DFT results

compound; symmetry; case; lab value; functional; remark; result
C; Fd-3m; iodine at a substitutional site (I_C), 1×10²⁰ cm⁻³ of defects in the +1 charge state, neglecting phonon-carrier scattering; -; PBEsol (partly with r2SCAN force constants) + T-matrix and Boltzmann transport; "the same calculation in r2SCAN missed its lab check on dopants that give free carriers; from a small supercell, whose images affect the defect strongly; the force constants are rough"; "κph at T = 200 K 499 W/(m K); κph at T = 400 K 344 W/(m K); κph at T = 600 K 322 W/(m K)"
4H-SiC; P6_3mc; chlorine-for-carbon substitution (Cl_C), 4H polytype, C(h) site, q = +3, no phonon-carrier scattering, defect concentration 1×10²⁰ cm⁻³, directionally averaged; -; r2SCAN + T-matrix and Boltzmann transport; "this method missed its lab check on dopants that give free carriers; the defect's scattering is probably a little low"; "κph at T = 200 K 416 W/(m K); κph at T = 400 K 159 W/(m K); κph at T = 600 K 104 W/(m K)"
sapphire (Al2O3); -; molybdenum-for-aluminum substitution (Mo_Al), charge q = 0, 2S = 3, n_def = 1×10²⁰ cm⁻³, direction-averaged; -; PBEsol (partly with r2SCAN force constants) + T-matrix and Boltzmann transport; "the same calculation in r2SCAN missed its lab check; leaves out scattering by the defect's spin or reorientation"; "κph at T = 200 K 46.8 W/(m K); κph at T = 400 K 20.9 W/(m K); κph at T = 600 K 14.1 W/(m K)"
ZnInGaO4; R3m; lithium-for-gallium substitution (Li_Ga), ordered structure, charge state -2, phonon-carrier scattering neglected, defect concentration 1×10²⁰ cm⁻³, directionally averaged; -; HSE06 (partly with r2SCAN force constants) + T-matrix and Boltzmann transport; "the same calculation in r2SCAN missed its lab check on dopants that give free carriers; the defect's scattering is probably a little low; the real, disordered material conducts heat much less well"; "κph at T = 200 K 34.9 W/(m K); κph at T = 400 K 15.7 W/(m K); κph at T = 600 K 10.2 W/(m K)"
β-Ga2O3; C2/m; Au on Ga's site, octahedral Ga site, charge +2, no free-carrier scattering, 1e20 defects/cm³, averaged over directions; -; r2SCAN + T-matrix and Boltzmann transport; "this method missed its lab check on dopants that give free carriers; the defect's scattering is probably a little low"; "κph at T = 200 K 23.9 W/(m K); κph at T = 400 K 11.8 W/(m K); κph at T = 600 K 7.91 W/(m K)"
wurtzite AlN; P63mc; C on Al's site, neutral, 1 unpaired electron, C relaxed off the site, 1e20 defects/cm³, averaged over directions; -; PBEsol (partly with r2SCAN force constants) + T-matrix and Boltzmann transport; "the same calculation in r2SCAN missed its lab check; leaves out scattering by the defect's spin or reorientation"; "κph at T = 200 K 277 W/(m K); κph at T = 400 K 131 W/(m K); κph at T = 600 K 88.8 W/(m K)"
zinc-blende GaP; F-43m; vacancy on P's site, charge +1, no free-carrier scattering, 1e20 defects/cm³; -; r2SCAN + T-matrix and Boltzmann transport; "this method missed its lab check on dopants that give free carriers; the defect's scattering is probably a little low; a lower structure may have been missed; this charge state may not be the stable one; rough, as an atom is too loosely held to be harmonic"; "κph at T = 200 K 27.4 W/(m K); κph at T = 400 K 18.5 W/(m K); κph at T = 600 K 14.4 W/(m K)"
zinc-blende GaAs; F-43m; tantalum-for-gallium substitution (Ta_Ga), charge state 0, 2 unpaired spins, defect concentration 1e20 cm⁻³; -; r2SCAN + T-matrix and Boltzmann transport; "this method missed its lab check; leaves out scattering by the defect's spin or reorientation"; "κph at T = 200 K 36.2 W/(m K); κph at T = 400 K 20.4 W/(m K); κph at T = 600 K 14.2 W/(m K)"
zinc-blende Ge0.5Si0.5; -; niobium-for-germanium substitution (Nb_Ge), chemically ordered cell, 1E20 defects/cc, each of charge +1, Nb relaxes away from the substitutional site, carrier scattering of phonons omitted; -; HSE06 (partly with r2SCAN force constants) + T-matrix and Boltzmann transport; "the same calculation in r2SCAN missed its lab check on dopants that give free carriers; from a small supercell, whose images affect the defect strongly; the real, disordered material conducts heat much less well"; "κph at T = 200 K 65.0 W/(m K); κph at T = 400 K 38.5 W/(m K); κph at T = 600 K 29.4 W/(m K)"
zinc-blende InP; -; hydrogen interstitial (H_i), 1×10²⁰ cm⁻³ of defects in the +1 charge state, neglecting phonon-carrier scattering; -; r2SCAN + T-matrix and Boltzmann transport; "this method missed its lab check on dopants that give free carriers; the defect's scattering is probably a little low; rough, as an atom is too loosely held to be harmonic"; "κph at T = 200 K 28.9 W/(m K); κph at T = 400 K 17.1 W/(m K); κph at T = 600 K 12.0 W/(m K)"
zinc-blende GaSb; F-43m; P on Ga's site, neutral, 1e20 defects/cm³; -; r2SCAN + T-matrix and Boltzmann transport; "this method missed its lab check; rough, as its electronic state depends on the k-points"; "κph at T = 200 K 15.8 W/(m K); κph at T = 400 K 9.71 W/(m K); κph at T = 600 K 7.03 W/(m K)"
BN; F-43m; lithium interstitial (Li_i), 1×10²⁰ cm⁻³ of defects in the +1 charge state, neglecting phonon-carrier scattering; -; r2SCAN + T-matrix and Boltzmann transport; "this method missed its lab check on dopants that give free carriers; the defect's scattering is probably a little low"; "κph at T = 200 K 1260 W/(m K); κph at T = 400 K 440 W/(m K); κph at T = 600 K 316 W/(m K)"
wurtzite ZnO; P63mc; averaged over directions; thermal conductivity 0.54 W/(cm K) (wurtzite, 300 K); HSE06 (partly with r2SCAN force constants) + Boltzmann transport (3- and 4-phonon and isotope scattering); not checked against measurements; "κph at T = 200 K 94.1 W/(m K); κph at T = 300 K 54.1 W/(m K); κph at T = 400 K 37.0 W/(m K); κph at T = 600 K 21.9 W/(m K)"
zinc-blende AlAs; F-43m; Zn on Al's site, charge -1, no free-carrier scattering, 1e20 defects/cm³; -; PBEsol (partly with r2SCAN force constants) + T-matrix and Boltzmann transport; "the same calculation in r2SCAN missed its lab check on dopants that give free carriers; the defect's scattering is probably a little low"; "κph at T = 200 K 61.7 W/(m K); κph at T = 400 K 32.3 W/(m K); κph at T = 600 K 21.5 W/(m K)"
tetragonal rutile SnO2; -; boron-for-tin substitution (B_Sn), defect charge -1, off-center B resembling an interstitial next to a vacancy, scattering by free carriers excluded, 1e20 defects per cm³, mean over crystal directions; -; HSE06 (partly with r2SCAN force constants) + T-matrix and Boltzmann transport; "the same calculation in r2SCAN missed its lab check on dopants that give free carriers; the defect's scattering is probably a little low"; "κph at T = 200 K 38.2 W/(m K); κph at T = 400 K 21.8 W/(m K); κph at T = 600 K 15.5 W/(m K)"
zinc-blende BP; -; hydrogen interstitial (H_i), 1×10²⁰ cm⁻³ of defects in the -1 charge state, neglecting phonon-carrier scattering; -; r2SCAN + T-matrix and Boltzmann transport; this method missed its lab check on dopants that give free carriers; "κph at T = 200 K 518 W/(m K); κph at T = 400 K 208 W/(m K); κph at T = 600 K 137 W/(m K)"
wurtzite GaN; P63mc; W on Ga's site, charge +3, no free-carrier scattering, 1e20 defects/cm³, averaged over directions; -; r2SCAN + T-matrix and Boltzmann transport; "this method missed its lab check on dopants that give free carriers; the defect's scattering is probably a little low"; "κph at T = 200 K 127 W/(m K); κph at T = 400 K 70.1 W/(m K); κph at T = 600 K 51.5 W/(m K)"
rutile GeO2; P4_2/mnm; gallium-for-germanium substitution (Ga_Ge), charge state -1, free-carrier scattering neglected, defect concentration 1 × 10²⁰ cm⁻³, directionally averaged; -; PBEsol (partly with r2SCAN force constants) + T-matrix and Boltzmann transport; "the same calculation in r2SCAN missed its lab check on dopants that give free carriers; the defect's scattering is probably a little low"; "κph at T = 200 K 74.3 W/(m K); κph at T = 400 K 30.4 W/(m K); κph at T = 600 K 19.2 W/(m K)"
bixbyite In2O3; Ia-3; silver-for-indium substitution (Ag_In), indium site of C2 point symmetry, uncharged, [defect] = 1 × 10²⁶ m⁻³; -; r2SCAN + T-matrix and Boltzmann transport; "this method missed its lab check; the change in the bonds probably reaches beyond the atoms calculated"; "κph at T = 200 K 21.3 W/(m K); κph at T = 400 K 9.30 W/(m K); κph at T = 600 K 6.20 W/(m K)"
monoclinic HfO2; P21/c; C on O's site, threefold O site, charge -2, no free-carrier scattering, 1e20 defects/cm³, averaged over directions; -; r2SCAN + T-matrix and Boltzmann transport; "this method missed its lab check on dopants that give free carriers; the defect's scattering is probably a little low; the host's anharmonic force constants fit less well than usual"; "κph at T = 200 K 16.7 W/(m K); κph at T = 400 K 8.45 W/(m K); κph at T = 600 K 5.87 W/(m K)"
c-Si; -; oxygen at a substitutional site (O_Si), uncharged, O shifted off its lattice site, akin to an interstitial next to a vacancy, 1E20 defects per cm³; -; r2SCAN + T-matrix and Boltzmann transport; this method missed its lab check; "κph at T = 200 K 69.0 W/(m K); κph at T = 400 K 42.6 W/(m K); κph at T = 600 K 32.3 W/(m K)"
diamond-cubic Ge; Fd-3m; cadmium at a substitutional site (Cd_Ge), 1×10²⁰ cm⁻³ of defects in the -2 charge state, neglecting phonon-carrier scattering; -; HSE06 (partly with r2SCAN force constants) + T-matrix and Boltzmann transport; the same calculation in r2SCAN missed its lab check on dopants that give free carriers; "κph at T = 200 K 55.8 W/(m K); κph at T = 400 K 31.0 W/(m K); κph at T = 600 K 21.8 W/(m K)"
β-Si3N4; -; selenium-for-nitrogen substitution (Se_N), site: N 2c (3-fold axis), charge state: +1, 1E20 defects/cc, w/o free-carrier scattering, directional avg.; -; HSE06 (partly with r2SCAN force constants) + T-matrix and Boltzmann transport; "the same calculation in r2SCAN missed its lab check on dopants that give free carriers; the defect's scattering is probably a little low; this method makes the pure crystal's conductivity far too high"; "κph at T = 200 K 118 W/(m K); κph at T = 400 K 68.5 W/(m K); κph at T = 600 K 49.1 W/(m K)"